Simulation summary

With LDA, we obtain for In(W) in ordered W₀.₅Mo₀.₅Se₁.₅Te₀.₅ in P3m1 (1 in 4) (remark: doubtful) a total spin moment per cell of 0.001 Bohr magnetons and a largest atomic spin magnetic moment of 0.000 Bohr magnetons. Calculations on a (0001) film of MgTiO3 (about 9 Å thick, with Sn for the outermost Mg) with HSE03 yield an ionization potential (IP) of 6.36 eV. With r²SCAN, we obtain for the (100) surface of eta2-AlCu (15.9 Å film) a work function of 4.01 eV. Calculations on the (112̄0) surface of ordered Hg₀.₈Zn₀.₂S in R3m (6.2 Å film) with r2SCAN+D3(BJ) (remark: doubtful: it includes the strain energy of another functional's geometry) yield an E_surf of 0.41 J/m².